Crystal & Case & Theory & Remark & Result \\
\hline
a-Ga2O3 & O atom (bonded to 3 Ga; 2.97 Å from the defect) at an O vacancy (charge +2; the missing O was bonded to 3 Ga; nearest metals Ga at 2.3 Å, Ga at 2.3 Å, Ga at 2.5 Å, Ga at 3.1 Å and Ga at 3.1 Å) & LAK on r2SCAN geometries & such values missed their lab check; a learned potential made the glass & ¹⁷O quadrupolar coupling constant C_Q 5.54 MHz \\
a-In–Ga–Zn–O with cation ratio In:Ga:Zn = 5:1:3 & O atom (bonded to 2 In and 2 Zn at 1.99 to 2.31 Å), melt-quench model no. 6, without defects & HSE06 on r2SCAN geometries & such values missed their lab check; a learned potential made the glass; the sign means little, as η is near 1 & ¹⁷O quadrupolar coupling constant C_Q 2.77 MHz \\
amorphous In-Ga-Zn oxide (In:Ga:Zn = 1:1:4) & O atom (neighbours Ga at 1.84 Å (which has 4 O), Ga at 1.92 Å (3 O), Zn at 1.98 Å (5 O); 2.86 Å from the defect) at an O vacancy holding one H (charge -1; as H on metal; the missing O was bonded to 1 Ga and 2 Zn; nearest metals Ga at 1.6 Å, Zn at 1.7 Å, Zn at 2.3 Å, Zn at 3.1 Å and Zn at 3.2 Å) & HSE06 on r2SCAN geometries & such values missed their lab check; a learned potential made the glass; metals trap two of the electrons, and in HSE06 such forms are almost never as stable as charge +1 & ¹⁷O quadrupolar coupling constant C_Q 4.86 MHz; quadrupole asymmetry parameter η 0.75 \\
a-In–Ga–Zn–O with cation ratio In:Ga:Zn = 3:2:1 & O atom (neighbours Zn at 1.94 Å (which has 4 O), Zn at 1.95 Å (4 O), In at 2.15 Å (4 O), In at 2.46 Å (6 O); 2.62 Å from the defect) at an O vacancy holding one H (charge -1; as H on metal; the missing O was bonded to 1 In, 1 Ga and 1 Zn; nearest metals Zn at 1.9 Å, Ga at 1.9 Å, In at 2.2 Å, Ga at 3.2 Å and In at 3.7 Å) & DFT (r2SCAN) & such values missed their lab check; a learned potential made the glass; metals trap two of the electrons, and in HSE06 such forms are almost never as stable as charge +1 & ¹⁷O quadrupolar coupling constant C_Q 3.12 MHz; quadrupole asymmetry parameter η 0.22 \\
amorphous ternary oxide containing gallium and zinc in a mole ratio of 5 to 1 & O atom (bonded to 3 Ga and 1 Zn; 3.47 Å from the defect) at interstitial H (charge -1; as H on metal; nearest metals Zn at 1.7 Å, Ga at 1.7 Å, Zn at 2.5 Å, Ga at 2.9 Å and Ga at 3.1 Å) & HSE06 on r2SCAN geometries & such values missed their lab check; a learned potential made the glass; usually not the lowest form at this charge & ¹⁷O quadrupolar coupling constant C_Q 3.52 MHz \\
a-In–Ga–Zn–O with cation ratio In:Ga:Zn = 4:1:1 & O atom (bonded to 2 In and 1 Ga; 3.68 Å from the defect) at an O vacancy holding one H (charge -1; as H on metal; the missing O was bonded to 4 In; nearest metals In at 1.9 Å, In at 1.9 Å, In at 2.2 Å, In at 2.7 Å and In at 3.9 Å) & DFT (r2SCAN) & such values missed their lab check; a learned potential made the glass; it may ionize in a larger cell; metals trap two of the electrons, and in HSE06 such forms are almost never as stable as charge +1 & ¹⁷O quadrupolar coupling constant C_Q 5.89 MHz; quadrupole asymmetry parameter η 0.51 \\
amorphous ternary oxide containing gallium and zinc in a mole ratio of 1 to 2 & O atom (bonded to 1 Ga and 2 Zn; 2.01 Å from the defect) at interstitial H (charge +1; as a hydroxyl; nearest metals Ga at 2.4 Å, Zn at 2.5 Å, Zn at 2.6 Å, Zn at 2.8 Å and Ga at 2.9 Å) & HSE06 on r2SCAN geometries & such values missed their lab check; a learned potential made the glass; includes a lasting rearrangement of the glass & ¹⁷O quadrupolar coupling constant C_Q 4.27 MHz \\
amorphous ternary oxide containing indium and zinc in a mole ratio of 5 to 1 & O atom (bonded to 3 In; 2.69 Å from the defect) at interstitial H (charge +1; as a hydroxyl; nearest metals In at 2.6 Å, In at 2.7 Å, In at 2.8 Å, In at 2.9 Å and In at 3.1 Å) & DFT (r2SCAN) & such values missed their lab check; a learned potential made the glass & ¹⁷O quadrupolar coupling constant C_Q 5.04 MHz; quadrupole asymmetry parameter η 0.30 \\
amorphous In-Ga-Zn oxide (In:Ga:Zn = 2:3:1) & O atom (bonded to 2 In and 1 Ga; 3.83 Å from the defect) at interstitial H (charge +1; as a hydroxyl; nearest metals Ga at 2.4 Å, Ga at 2.5 Å, Ga at 3.2 Å, Ga at 3.2 Å and In at 3.5 Å) & LAK on r2SCAN geometries & such values missed their lab check; a learned potential made the glass; includes a lasting rearrangement of the glass & ¹⁷O quadrupolar coupling constant C_Q 4.17 MHz \\
amorphous ternary oxide containing gallium and zinc in a mole ratio of 1 to 5 & O atom (bonded to 1 Ga and 3 Zn; to 3 Zn without the defect; 2.90 Å from the defect) at interstitial H (charge -1; as H on metal; nearest metals Zn at 1.7 Å, Zn at 1.8 Å, Zn at 2.9 Å, Zn at 3.0 Å and Ga at 3.1 Å) & DFT (r2SCAN) & such values missed their lab check; a learned potential made the glass; usually not the lowest form at this charge & ¹⁷O quadrupolar coupling constant C_Q -1.69 MHz; quadrupole asymmetry parameter η 0.57 \\
amorphous ternary oxide containing indium and zinc in a mole ratio of 1 to 5 & O atom (bonded to 2 In and 2 Zn; 3.23 Å from the defect) at an O vacancy holding one H (charge +1; as H on metal; the missing O was bonded to 1 In and 3 Zn; nearest metals Zn at 2.1 Å, Zn at 2.2 Å, Zn at 2.4 Å, In at 2.4 Å and Zn at 3.1 Å) & HSE06 on r2SCAN geometries & such values missed their lab check; a learned potential made the glass; the sign means little, as η is near 1 & ¹⁷O quadrupolar coupling constant C_Q 4.50 MHz \\
amorphous In-Ga oxide (In:Ga = 1:2) & O atom (bonded to 1 In and 2 Ga; 2.59 Å from the defect) at interstitial H (charge -1; as H on metal; nearest metals Ga at 1.7 Å, Ga at 1.9 Å, In at 3.3 Å, Ga at 3.4 Å and Ga at 3.4 Å) & LAK on r2SCAN geometries & such values missed their lab check; a learned potential made the glass; usually not the lowest form at this charge & ¹⁷O quadrupolar coupling constant C_Q 4.73 MHz \\
amorphous ternary oxide containing indium and gallium in a mole ratio of 1 to 5 & O atom (bonded to 3 Ga; 2.60 Å from the defect) at an O vacancy with two H 4.2 and 7.2 Å away (charge +2; as one H on metal and a hydroxyl; the missing O was bonded to 3 Ga; the metals nearest to the vacant site are Ga at 1.9 Å, Ga at 2.2 Å, Ga at 2.3 Å, Ga at 3.0 Å and Ga at 3.0 Å) & LAK on r2SCAN geometries & such values missed their lab check; a learned potential made the glass & ¹⁷O quadrupolar coupling constant C_Q 5.69 MHz \\
a-In–Ga–Zn–O with cation ratio In:Ga:Zn = 3:1:1 & O atom (bonded to 1 In, 1 Ga and 1 Zn; 2.73 Å from the defect) at an O vacancy (charge +2; the missing O was bonded to 2 In and 2 Zn; nearest metals Zn at 2.1 Å, In at 2.2 Å, In at 2.4 Å, Zn at 3.1 Å and In at 3.8 Å) & DFT (r2SCAN) & such values missed their lab check; a learned potential made the glass; the sign means little, as η is near 1 & ¹⁷O quadrupolar coupling constant C_Q -2.66 MHz; quadrupole asymmetry parameter η 0.92 \\
amorphous ternary oxide containing gallium and zinc in a mole ratio of 2 to 1 & O atom (bonded to 3 Ga; 3.36 Å from the defect) at an O vacancy (charge +2; the missing O was bonded to 2 Ga and 1 Zn; nearest metals Zn at 1.9 Å, Ga at 1.9 Å, Ga at 3.0 Å, Zn at 3.3 Å and Ga at 3.5 Å) & HSE06 on r2SCAN geometries & such values missed their lab check; a learned potential made the glass & ¹⁷O quadrupolar coupling constant C_Q 5.13 MHz \\
amorphous ternary oxide containing indium and zinc in a mole ratio of 1 to 1 & O atom (bonded to 2 In and 2 Zn; 2.41 Å from the defect) at an O vacancy (charge +2; the missing O was bonded to 2 In and 2 Zn; nearest metals Zn at 2.4 Å, In at 2.5 Å, Zn at 2.7 Å, In at 2.8 Å and Zn at 2.9 Å) & HSE06 on r2SCAN geometries & such values missed their lab check; a learned potential made the glass & ¹⁷O quadrupolar coupling constant C_Q 3.06 MHz \\